At the PBEsol with the coupling to phonons level, CdAgSr₂ (space group Fm3̄m) shows an electronic specific heat coefficient γ of 11.08 mJ/(mol K²).

According to r2SCAN, LaZn2As2 (space group P-3m1) has an atomic volume of 22.0 A^3/atom.

According to r2SCAN, averaged at 300 K, InSnSbO6 (space group P312) has an average hole effective mass of 3.82 m_e.

At the r2SCAN's bands with HSE06's correction to the gap (with spin-orbit coupling) level, TiLi₃NaSe₄ (space group P4̄3m) (temperature: 600, doping: 21) shows a calculated bandgap including spin-orbit coupling (negative if the bands overlap) of 3.14 eV.